First-principles data

[DFT-HSE06] 4H-SiC (P63mc), Be on Si's site next to Cl on C's site, 4H polytype, charge 0, spin 1/2, on the hexagonal site of C and the quasi-cubic site of Si, about C1 symmetry, nucleus: Si with 3 C at 1.83 Å, 1 Cl at 2.50 Å and 3 Si at 2.63 to 2.65 Å, with the most spin: net spin on the atom (in its Voronoi cell) = 0.320 electrons, net s spin on the atom (in its PAW sphere) = 0.014 electrons, net p spin on the atom (in its PAW sphere) = 0.135 electrons, net d spin on the atom (in its PAW sphere) = 0.014 electrons
[r2SCAN on HSE06 geometries] monoclinic HfO2 (P21/c, monoclinic), Ba_Hf–Li_i, charge 0, spin 1/2, about C1 symmetry, nucleus: Hf with 7 O at 1.96 to 2.30 Å, 2.3 Å from the atom with the most spin (remark: this charge is never the stable one): net spin on the atom (in its Voronoi cell) = -0.011 electrons